Formula, Symmetry, Case, Method, Remark, Result
La2AsSb, R-3m, "P-on-Sb substitution (P_Sb), 1/7 substitution", r2SCAN, -, lattice constant a 4.480 Å; lattice constant c 22.03 Å; mean distance from the doped site to its 6 nearest neighbours 3.117 Å; change in volume per atom -1.558 %
HfZrI3BrCl2, P1, -, rev-vdW-DF2, -, volume 33 Å³/atom
Co2GaAl, Fm-3m, "(110) surface, d_slab = 8.0 Å", r2SCAN, doubtful: it includes the strain energy of another functional's geometry, surface energy 2.1 J/m2
La4YIn5, P4/mmm, -, PET-OMat-S (machine-learned potential), -, formation energy -0.5 eV/atom
LaPt, Fm-3m, "(110) surface, d_slab = 12.6 Å", vdW-DF-cx, doubtful: it includes the strain energy of another functional's geometry, surface energy 1.2 J/m2
TaIr, -, "(101)-oriented film, ~11 Å thick ({210} of the parent cubic lattice), outermost Ir replaced by Pd", LDA, -, density of states within about 0.2 eV of the Fermi level 0.875 states/eV per atom
Ti3InN2, P63/mmc, "neutral Ti vacancy (V_Ti) (6-fold site), 48-site supercell", HSE06, -, density of states within about 0.4 eV of the Fermi level 0.398 states/eV per atom
Ag6Al, R-3, -, HISS, -, density of states within about 0.4 eV of the Fermi level 0.235 states/eV per atom
Ga3AlP3As, Pm, "neutral P vacancy (V_P) (next to 4 Ga), 32-site supercell", r²SCAN+SOC, -, calculated widest gap near the Fermi level 0.549 eV; calculated gap between filled and empty levels 0.000 eV
In2PSb, Amm2, "(110) surface, 6.4 Å film", PBEsol, -, density of states within about 0.2 eV of the Fermi level 0.407 states/eV per atom
CrPt3, P63/mmc, "(0001) surface, d_slab = 6.7 Å", r2SCAN, -, density of states within about 0.2 eV of the Fermi level 1.217 states/eV per atom; spin polarisation near the Fermi level 46.48 %; largest spin moment on one atom 3.673 μB
W3Mo2S6Se4, Cm, "two-dimensional crystal, 1-layer", HSE06+D3(BJ), -, calculated smallest direct gap 2.122 eV